Within HSE06-D3(BJ)//r2SCAN+rVV10, a neutral Ga atom on Si's site in clean Si(001)-2×1, with its top layer of As (2.36 nm² cell) (remark: r2SCAN+rVV10 missed its lab check; includes a rearrangement of the surface; its electronic state is in doubt) is found to have an energy change on moving the atom from the ninth to the third layer, beneath a dimer row of 0.08 eV.
Within r2SCAN+rVV10, a neutral Bi atom on Si's site in clean 2×1 Si(001) with all top-layer sites occupied by arsenic (2.36 nm² cell) (remark: this method missed its lab check; includes a rearrangement of the surface) is found to have an energy change on moving the atom from the ninth to the third layer, beneath a dimer row of 0.35 eV.